Computed values

| Formula | System | Theory | Shortest Ti-Ti distance within the cluster [Å] | Shortest distance to a surface O atom [Å] | Net Bader charge on the cluster [e] | Net Hirshfeld spin moment on the cluster [μB] | Adhesion energy against the free cluster frozen in this shape (positive if bound) [eV] |
|---|---|---|---|---|---|---|---|
| cluster of 6 Ti atoms on the bare monoclinic HfO2(-111) surface | energetically best mounded or standing shape | r²SCAN+rVV10 | 2.40 | 2.01 | 2.57 | 1.5 | 12.09 |